{"compound": "rhombohedral GaCo2La", "space_group": "No. 166", "method": "r2SCAN", "avg. Bader charge (La) [e]": 1.33, "avg. Bader charge (Co) [e]": -0.46, "avg. Bader charge (Ga) [e]": -0.41}
{"compound": "triclinic C10H12IN3O", "space_group": "No. 2", "method": "r2SCAN+rVV10", "avg. Bader charge (C) [e]": 0.30, "avg. Bader charge (H) [e]": 0.25, "avg. Bader charge (O) [e]": -1.25, "avg. Bader charge (N) [e]": -1.36, "avg. Bader charge (I) [e]": -0.70}